Relaxed structures from a DFT study of the reaction Si2H6* → 2 SiH3* on Si-terminated Mo3Si(110) precovered with 3.7 N(CH3)2 per nm²

They can include metastable forms and reference structures, such as a clean host or a free molecule. Learned potentials proposed many of the starting structures, and made any amorphous part.

A slab (C10H30Mo48N5Si24), relaxed in rev-vdW-DF2 with the first 32 atoms held:
117
Lattice="11.9807 0 0 -3.9936 11.2955 0 0 0 22.5" pbc="T T F"
Si 5.99 0 6
Si 9.984 1.412 6
Si 1.997 2.824 6
Si 5.99 4.236 6
Si -1.997 5.648 6
Si 1.997 7.06 6
Si 5.99 8.472 6
Si -1.997 9.884 6
Mo 0.499 0.706 6.865
Mo 3.494 0.706 6.865
Mo -0.499 3.53 6.865
Mo 8.486 3.53 6.865
Mo 4.493 6.354 6.865
Mo 7.488 6.354 6.865
Mo 0.499 9.178 6.865
Mo 3.494 9.178 6.865
Mo 7.987 0.706 7.729
Mo 5.99 2.118 7.729
Mo 3.994 3.53 7.729
Mo 1.997 4.942 7.729
Mo 0 6.354 7.729
Mo -1.997 7.766 7.729
Mo 7.987 9.178 7.729
Mo 5.99 10.589 7.729
Mo 1.498 2.118 8.594
Mo 10.483 2.118 8.594
Mo 6.489 4.942 8.594
Mo 9.485 4.942 8.594
Mo 2.496 7.766 8.594
Mo 5.491 7.766 8.594
Mo -1.498 10.589 8.594
Mo 1.498 10.589 8.594
Si 0.008 -0.001 9.45
Si 3.984 1.409 9.442
Si 7.995 2.833 9.439
Si -0.014 4.224 9.437
Si 7.982 7.044 9.434
Si 0.013 8.488 9.434
Si 3.995 9.873 9.442
Si 3.989 5.656 9.451
Mo 9.45 0.65 10.321
Mo 6.534 0.764 10.315
Mo 5.454 3.473 10.322
Mo 2.529 3.595 10.337
Mo 1.432 6.274 10.309
Mo -1.431 6.443 10.311
Mo -2.545 9.089 10.308
Mo 6.54 9.226 10.336
Mo 9.994 3.525 11.148
Mo 7.982 4.953 11.138
Mo 1.989 9.18 11.147
Mo 0.007 10.586 11.148
Mo 1.988 0.711 11.151
Mo 0 2.121 11.162
Mo 5.99 6.349 11.157
Mo 4.003 7.76 11.158
Mo 4.47 2.069 12.011
Mo 7.528 2.172 12.005
Mo 4.457 10.545 12.006
Mo 7.503 10.635 12.046
Mo 0.462 4.877 12.082
Mo 3.53 4.97 12.053
Mo 8.437 7.718 12.074
Mo -0.455 7.833 12.11
Si -1.958 5.717 12.657
Si 1.947 6.99 12.674
Si -2.047 9.828 12.678
Si 6.046 0.069 12.849
Si 9.943 1.396 12.839
Si 2.026 2.828 12.843
Si 5.969 4.203 12.836
Si 5.975 8.506 12.854
H 0.508 0.937 14.445
H 10.627 3.698 14.479
N 6.384 4.355 14.545
H 7.276 6.256 14.455
H 4.065 7.066 14.464
N 1.762 10.952 14.543
N 9.818 1.758 14.566
N 1.883 2.527 14.577
N 5.762 8.299 14.6
H 4.014 0.821 14.67
H 3.408 9.659 14.669
H 8.397 4.96 14.917
C 7.355 5.319 15.024
H 1.848 8.886 15.047
H -0.225 10.391 15.048
H 5.04 11.149 14.981
C 1.256 1.346 15.141
H 5.373 2.59 15.061
H 3.024 4.223 15.081
H 7.332 9.621 15.077
C 10.28 2.964 15.22
C 4.782 7.424 15.216
C 2.434 9.828 15.151
C 0.487 11.242 15.154
H 1.987 0.544 15.359
C 9.338 0.767 15.511
C 6.096 3.294 15.494
C 2.484 3.398 15.572
C 6.677 8.884 15.566
H 5.25 6.539 15.684
H 7.002 2.716 15.759
H 9.47 3.418 15.819
H -0.867 2.754 15.915
H 4.227 7.962 16.008
H 7.322 8.115 16.036
H 8.467 1.143 16.08
H 0.753 1.596 16.091
H 7.181 5.534 16.094
H 4.6 0.158 16.234
H 10.129 0.502 16.239
H 3.2 2.846 16.209
H 1.711 3.835 16.234
H 2.598 10.01 16.231
H 5.673 3.712 16.427
H 6.117 9.387 16.375
